* a single Co adatom on Mo(110) under 3% of biaxial compression: r²SCAN+rVV10 (remark: functionals disagree on its spin) nearest-neighbor Mo distance at the lowest-energy site 2.39 Å, adatom height at the lowest-energy site, relative to the outermost atom of the clean surface 1.82 Å, Bader charge q in the most favorable site -0.23 e, magnitude of the adatom's Hirshfeld magnetic moment (spin only) at the lowest-energy site 1.97 Bohr magnetons